Relaxed structures from a DFT study of Si on Al's site near the interface of amorphous Al2O3 on amorphous InGa3Zn2O8

They can include metastable forms and reference structures, such as a clean host or a free molecule. Learned potentials proposed many of the starting structures, and made any amorphous part.

A periodic cell (Al103Ga60In20O316SiZn40, charge +1), relaxed in HSE06:
540
Lattice="11 11 0 -11 11 0 0 0 25.3497" pbc="T T T"
O -3.138 9.363 0.211
O 7.861 9.352 0.214
Ga -2.642 14.91 0.217
Ga -2.659 3.952 0.297
O 0.258 9.891 0.258
O 0.271 20.855 0.29
In 2.527 14.882 0.392
In 2.558 3.914 0.459
O -5.397 7.184 0.704
O 5.599 7.207 0.722
Zn -3.469 11.31 0.7
Zn 7.536 11.293 0.713
Zn -7.446 11.663 0.659
Zn 3.591 11.664 0.663
Ga -1.432 9.09 0.926
Ga 5.537 16.238 0.948
Ga -5.463 16.257 0.944
Ga -1.434 20.047 0.931
Ga 3.44 7.375 0.98
Ga 3.435 18.313 0.981
O 3.673 5.499 1.1
O 1.492 7.678 1.136
O 3.683 16.446 1.116
O -2.069 16.464 1.145
O -2.053 5.498 1.199
In -0.048 6.198 1.218
O -5.263 14.187 1.196
O 5.827 14.179 1.195
In -0.038 17.16 1.243
O 1.505 18.68 1.173
O -2.017 13.833 1.591
O 0.291 0.972 1.729
O -2.041 2.869 1.652
O -7.743 10.114 1.744
O 3.27 10.083 1.713
O 0.339 11.971 1.728
O -8.087 13.283 1.664
O 2.981 13.29 1.661
Zn -0.069 13.864 1.652
Zn -0.099 2.848 1.754
Zn -9.572 9.631 1.901
Zn 1.412 9.738 1.874
O -2.036 10.547 2.136
O 8.963 10.511 2.144
O 0.811 4.476 2.249
O 6.274 11.342 2.196
O -4.732 11.354 2.185
O -1.135 7.811 2.316
O 0.736 15.463 2.344
O -1.136 18.769 2.33
Ga -4.965 13.099 2.608
Ga 6.034 13.085 2.618
O -7.083 7.808 2.747
O -5.018 5.514 2.784
Zn -2.702 6.438 2.811
O 3.913 7.815 2.76
O -5.027 16.519 2.78
Zn -2.718 17.386 2.773
O -3.772 8.016 3.092
O 7.242 7.987 3.111
Ga -0.732 11.389 3.135
Ga 10.265 11.347 3.152
Zn -2.374 3.688 3.326
Ga -5.401 7.293 3.32
Ga 5.6 7.294 3.33
Zn -2.297 14.643 3.281
Ga 3.829 9.853 3.437
Ga 2.826 13.017 3.449
Ga -7.167 9.876 3.454
In -3.731 10.02 3.478
In 7.273 9.993 3.482
Ga -8.181 13.01 3.458
O 0.363 9.844 3.581
O 0.362 20.815 3.595
O 0.93 6.718 3.836
O -6.362 13.54 3.849
O -3.729 13.441 3.93
O 4.647 13.54 3.855
Zn -6.221 15.578 3.918
Zn 4.773 15.578 3.915
O 0.939 17.718 3.891
Ga 1.265 4.817 4.038
Ga -0.293 8.086 3.952
O 7.257 13.43 3.958
Ga -0.308 19.057 3.971
O 2.852 11.341 4.098
O -8.151 11.352 4.139
Ga 1.256 15.809 4.08
O -1.002 1.824 4.278
O -2.332 5.256 4.337
Zn 2.781 7.13 4.303
O -1.01 12.847 4.277
O -2.315 16.216 4.304
Zn 2.792 18.13 4.296
O 5.398 9.727 4.372
O -5.598 9.751 4.382
O 1.733 2.963 4.539
O 3.088 5.206 4.639
O 1.76 13.947 4.571
O 3.096 16.206 4.665
O -2.377 10.675 4.945
O 8.63 10.66 4.941
O -8.056 8.913 5.01
O 2.933 8.911 5.013
O -5.877 7.215 5.144
Zn -9.415 10.327 5.124
Zn 1.59 10.346 5.113
O 5.112 7.202 5.151
Ga -2.713 12.515 5.213
Ga 8.3 12.5 5.219
O -0.976 8.022 5.621
Ga -5.541 13.445 5.56
Ga 5.485 13.447 5.561
O -5.104 15.25 5.621
O 5.895 15.257 5.625
O -0.981 19.009 5.645
O 0.506 4.705 5.778
O 0.521 15.689 5.823
Zn -0.321 2.92 5.867
Zn -0.313 13.907 5.882
Ga -6.402 8.846 5.965
Ga 4.589 8.837 5.963
O -4.38 12.142 6.097
O 6.636 12.134 6.114
In -3.218 4.985 6.244
In -3.197 15.963 6.209
Zn 4.801 5.851 6.432
Zn 4.787 16.865 6.418
O -2.259 2.848 6.494
In 2.413 3.874 6.505
O -2.26 13.841 6.507
In 2.438 14.853 6.518
Zn -0.265 6.335 6.575
Zn -0.252 17.328 6.602
In -1.89 9.576 6.707
In 9.111 9.566 6.712
O 0.569 10.298 6.693
O -6.98 13.445 6.725
O 4.047 13.438 6.733
O 0.574 21.296 6.71
O -6.476 10.439 6.982
O 4.53 10.427 6.977
O -3.913 9.179 7.227
O 7.092 9.166 7.229
O 0.943 2.489 7.445
Ga -4.708 10.817 7.382
Ga 6.296 10.803 7.389
O -1.808 5.713 7.478
O 1.321 7.065 7.458
O 0.958 13.47 7.454
O -1.816 16.703 7.469
O 1.316 18.071 7.492
O 3.594 5.09 7.722
O -4.702 6.02 7.651
O 3.614 16.088 7.736
O -4.694 16.995 7.663
O -6.787 8.045 7.776
O 4.217 8.037 7.779
Ga 0.849 8.753 7.776
Zn -9.522 11.612 7.782
Zn 1.487 11.593 7.781
Ga 0.852 19.761 7.806
O -2.139 11.256 8.103
O 8.861 11.257 8.086
Ga -6.573 12.931 8.437
Ga 4.439 12.921 8.445
O -0.893 8.831 8.461
In -2.954 13.214 8.508
In 8.038 13.209 8.482
O -0.892 19.864 8.496
Zn 2.865 6.698 8.687
Ga -7.146 9.784 8.658
Ga 3.857 9.777 8.658
O -4.886 12.18 8.686
O 6.122 12.165 8.696
Zn 2.864 17.696 8.712
In -4.831 7.83 8.778
In 6.177 7.818 8.777
O -8.962 9.526 8.931
O 2.032 9.526 8.901
O -7.861 11.745 8.884
O 3.153 11.728 8.878
Ga 5.443 15.835 8.944
O -3.88 3.992 9.039
Ga -5.53 15.829 8.972
O -3.863 14.989 9.091
Ga 0.366 2.752 9.226
Zn -2.215 5.12 9.248
Ga 0.379 13.745 9.227
Zn -2.208 16.13 9.249
O -1.36 3.213 9.53
O -1.338 14.22 9.547
O -5.525 9.715 9.614
O 5.485 9.704 9.607
O -6.516 14.306 9.645
O 4.488 14.301 9.646
O 0.263 0.881 9.697
O 0.262 11.877 9.709
O 1.61 3.965 9.842
Ga 9.605 10.935 9.787
Ga -1.407 10.959 9.813
Ga -1.514 7.918 9.918
O 1.605 14.963 9.859
Ga -1.503 18.918 9.944
O -6.138 6.3 9.966
O 4.868 6.294 9.97
O -3.23 7.32 9.976
O -3.22 18.316 9.975
O -0.948 6.245 10.377
Zn 1.937 11.048 10.365
Zn -9.061 11.067 10.382
O -0.933 17.242 10.379
O 2.112 6.928 10.628
Zn 6.296 11.242 10.563
Zn -4.712 11.259 10.561
O -2.785 12.032 10.573
O 8.223 12.004 10.566
O 2.107 17.912 10.646
Ga 3.083 3.359 10.831
Ga 3.087 14.357 10.831
O -1.21 9.481 10.989
O -1.204 20.485 11.006
In 0.739 5.428 11.169
In 0.728 16.403 11.213
O 3.001 9.798 11.331
O -8.021 9.81 11.361
O -8.553 12.772 11.542
O 2.453 12.754 11.507
In -1.86 2.583 11.673
Zn -3.15 6.314 11.75
In -1.835 13.614 11.692
Ga 4.446 6.366 11.771
Zn -3.158 17.317 11.752
Ga 4.448 17.366 11.77
Ga 2.21 8.288 11.905
Ga 2.205 19.28 11.909
O -0.028 3.553 11.987
O 3.568 4.668 12.048
O 3.581 15.664 12.046
O -5.667 12.024 12.077
O 5.339 12.025 12.07
O -0.007 14.552 12.08
O -2.802 15.459 12.15
O -2.79 4.451 12.158
O -4.913 6.905 12.424
O 6.081 6.919 12.419
Zn 3.69 11.163 12.521
Zn -7.295 11.139 12.556
Ga 1.107 1.557 12.847
Ga -1.134 9.104 12.846
O -0.695 12.072 12.815
Ga 1.08 12.553 12.79
O -0.678 1.107 12.852
Ga -1.135 20.103 12.862
O 3.497 7.459 12.987
O -2.488 7.845 12.971
O 0.641 8.326 12.996
O 3.511 18.47 12.985
O -2.493 18.848 12.971
O 0.64 19.334 13.007
O 0.631 5.649 13.287
O 0.672 16.656 13.309
Ga -4.795 12.861 13.422
Ga 6.204 12.857 13.421
O -8.995 11.088 13.546
O 1.986 11.069 13.499
Ga -4.246 8.24 13.55
Ga 6.751 8.245 13.552
O -2.953 13.109 13.625
O 8.048 13.111 13.623
Al 0.068 4.058 13.699
O -4.992 14.668 13.695
O 6.009 14.665 13.707
Al -3.164 4.086 13.846
Zn 4.135 4.145 13.784
O -4.428 10.031 13.796
O 6.584 10.038 13.795
Al -3.159 15.092 13.84
Zn 4.134 15.143 13.781
Al 0.162 15.071 13.851
O 1.387 13.803 14.043
O 1.304 2.87 14.087
Al 0.725 7.059 14.28
Al 0.729 18.072 14.292
O -1.276 10.031 14.43
O 9.732 10.03 14.446
O -1.437 4.034 14.609
Ga 9.469 11.95 14.596
Ga -1.538 11.951 14.576
O -1.452 15.032 14.603
O -3.473 5.603 14.813
Al -7.231 7.506 14.826
Al 3.76 7.494 14.829
O -3.482 16.608 14.803
O 4.229 5.707 15.036
O 4.232 16.714 15.029
O -5.196 7.615 15.11
O 5.792 7.615 15.1
O -7.583 9.308 15.1
O 3.397 9.3 15.091
Al 2.048 10.491 15.131
O -5.464 12.359 15.128
O 5.545 12.363 15.129
Al -8.947 10.479 15.174
O 2.112 6.781 15.275
O -0.636 7.298 15.339
Al -4.499 10.842 15.328
Al 6.507 10.847 15.327
O 2.123 17.821 15.281
O -0.644 18.287 15.339
O 3.322 3.433 15.517
O 3.338 14.444 15.519
Al -5.095 5.798 15.64
Al -5.097 16.79 15.633
Al -2.196 6.507 15.738
Al -2.204 17.497 15.739
Al 1.522 13.524 15.816
O -0.425 1.911 15.91
Al 1.486 2.522 15.859
Al 2.58 5.125 15.902
Al -1.012 9.018 15.935
O -2.907 11.38 15.914
O 8.096 11.389 15.916
O -0.421 12.916 15.875
O 0.864 15.305 15.88
Al 2.566 16.143 15.866
Al -1.014 19.997 15.95
O 0.719 9.686 16.021
O 2.349 11.967 16.043
O 0.719 20.653 16.044
O 0.883 4.286 16.133
O -2.689 8.227 16.096
O -8.673 11.971 16.058
O -2.698 19.22 16.095
Al -6.172 13.698 16.176
Al 4.849 13.717 16.166
Al -1.095 3.587 16.399
Al -1.131 14.574 16.383
O -5.215 9.806 16.536
O 5.783 9.808 16.525
O -5.135 15.125 16.49
O 5.879 15.142 16.499
Al -4.357 8.221 16.748
Al 6.63 8.214 16.738
Al -6.879 9.356 16.746
Al 4.115 9.367 16.725
O -1.917 5.204 16.945
O -1.947 16.191 16.943
O -2.814 2.894 16.964
O -6.884 7.646 17.023
O 4.112 7.658 17.015
O -2.827 13.882 16.962
O -4.229 6.38 17.189
O -4.252 17.375 17.178
Al -3.593 4.442 17.367
Al -3.615 15.426 17.366
Al -2.943 12.221 17.476
Al 8.068 12.231 17.476
O 2.709 5.31 17.646
O -8.045 10.199 17.635
O 2.981 10.222 17.644
O 2.657 16.312 17.611
Al 1.229 9.661 17.742
O -6.604 12.946 17.67
O 4.421 12.971 17.663
O 1.635 2.533 17.82
O 1.648 13.583 17.763
Al 1.208 20.619 17.775
Al -8.229 12.026 17.925
Al 2.797 12.054 17.904
Al 2.945 6.992 18.146
O -0.727 9.15 18.075
O -0.728 20.113 18.101
O -0.587 3.483 18.232
O 1.491 7.987 18.178
O -0.572 14.486 18.191
Al 2.948 17.98 18.155
Al 1.26 4.341 18.262
O -4.366 11.631 18.34
O 6.641 11.631 18.332
Al 1.282 15.349 18.338
O 1.489 18.96 18.253
Al 0.021 1.804 18.549
O -4.056 8.544 18.476
O 6.923 8.537 18.465
O -1.532 11.838 18.473
O 9.454 11.82 18.49
Al 0.032 12.821 18.52
O 0.241 5.77 18.632
O -10.021 11.195 18.597
O 1.002 11.232 18.576
O 0.212 16.739 18.602
Al -1.417 5.073 18.944
Al -3.639 6.848 18.94
Al -0.155 7.495 18.876
Al -3.668 17.833 18.932
Al -1.445 16.07 18.955
Al -0.161 18.441 18.967
O -3.359 4.8 19.094
O -1.889 6.883 19.094
O -3.409 15.789 19.088
O -1.921 17.872 19.095
Al -5.777 12.558 19.217
Al 5.256 12.582 19.209
Al 9.546 10.244 19.336
Al -1.442 10.276 19.334
Al -4.526 10.075 19.39
Al 6.473 10.073 19.367
O -6.181 9.364 19.648
O 4.824 9.374 19.671
O -7.507 11.927 19.671
O 3.518 11.975 19.659
O 3.505 6.824 19.791
O 3.58 17.796 19.775
O 1.914 4.222 20.079
O 6.021 6.443 20.074
O -4.915 6.451 20.111
O -4.977 13.926 20.143
O 6.101 13.931 20.134
O 1.993 15.255 20.064
O -2.934 10.099 20.218
O 8.048 10.063 20.221
O 0.588 12.922 20.234
O 0.53 1.866 20.269
Al -9.936 11.128 20.478
Al 1.085 11.18 20.468
Al -4.793 15.71 20.521
Al 6.276 15.715 20.537
O 0.266 7.674 20.598
Al -5.987 7.843 20.634
Al 4.975 7.834 20.635
O -8.808 9.728 20.595
O 2.223 9.793 20.596
O -5.189 11.473 20.63
O 5.826 11.493 20.629
O -1.041 4.717 20.679
Al -7.138 10.466 20.677
Al 3.899 10.525 20.665
O -1.13 15.697 20.678
O 0.276 18.485 20.688
Al 2.963 5.487 20.791
O -0.467 10.373 20.765
Al 3.055 16.495 20.818
O -0.478 21.291 20.768
Al 1.418 14.044 21.24
Al 1.333 3.021 21.252
O 4.404 4.623 21.392
Al 0.027 6.064 21.367
O 4.484 15.598 21.393
Al 1.825 8.21 21.506
Al -4.36 12.835 21.489
Al 6.693 12.849 21.483
Al 0.141 16.813 21.534
Al 1.823 19.135 21.531
O -4.654 8.618 21.603
O 6.317 8.559 21.632
O 1.762 6.237 21.857
O -7.31 8.2 21.881
O 3.651 8.168 21.891
Al 7.69 9.53 21.875
Al -3.304 9.61 21.884
O 1.905 17.245 21.919
O -3.673 4.878 22.044
O -2.686 13.365 21.971
O 8.375 13.363 22.047
O -3.75 15.891 22.028
Al -2.062 15.226 22.137
Al -1.959 4.257 22.162
O -9.917 11.363 22.275
O 1.095 11.431 22.269
O -8.273 13.462 22.259
O 2.79 13.452 22.253
O 0.525 14.99 22.39
O -7.016 10.943 22.483
O 4.011 10.939 22.48
O 0.327 3.667 22.553
Al -0.291 10.212 22.576
Al -0.29 21.129 22.577
O -1.158 6.111 22.667
O -1.816 9.092 22.713
Al -6.818 14.397 22.65
Al 4.239 14.386 22.66
O -1.823 20.016 22.7
O 7.198 11.064 22.845
O -5.322 13.473 22.847
O 5.732 13.453 22.849
O -1.133 17.004 22.775
O -3.817 11.124 22.854
O 0.895 8.85 23.016
Al -8.46 11.826 23.038
Al 2.571 11.826 23.037
O 0.899 19.795 23.04
Al -4.326 5.773 23.44
O -5.895 6.4 23.421
Al -4.367 16.766 23.445
O 5.064 6.393 23.465
Al -1.684 7.509 23.533
Al -6.704 7.911 23.48
Al 4.291 7.921 23.481
Al -5.55 10.815 23.514
Al 5.467 10.804 23.515
Al 8.502 12.261 23.459
Al -2.482 12.397 23.466
Al -1.681 18.447 23.546
O 10.008 11.402 23.873
O -0.979 11.502 23.866
O -1.683 14.741 23.931
O -1.609 3.946 24.047
O -3.336 7.119 24.04
O -3.353 18.099 24.037
Si 0.039 3.812 24.118
O -5.546 9.154 24.14
O 5.454 9.15 24.144
Al 0.083 14.968 24.056
O -6.932 14.488 24.415
O 4.129 14.476 24.42
O 2.954 8.049 24.626
O 2.962 19.008 24.634
O 2.149 11.545 24.687
O -8.901 11.605 24.695
O -4.284 4.595 24.835
Al 1.122 8.41 24.759
Al -5.266 13.596 24.765
Al 5.785 13.583 24.767
O -4.319 15.585 24.834
Al 1.121 19.351 24.778
O 0.877 4.973 24.9
O -5.859 11.868 24.895
O 5.193 11.857 24.903
O -3.443 12.92 24.87
O 7.624 12.902 24.864
O -0.651 7.683 24.966
O 0.964 16.143 25.011
O -0.671 18.679 24.988
O 0.371 2.534 25.055
Al -4.356 8.196 25.053
Al 6.645 8.19 25.052
O 0.569 13.595 25.062
Al 0.384 0.679 25.228
Al 0.435 11.758 25.204
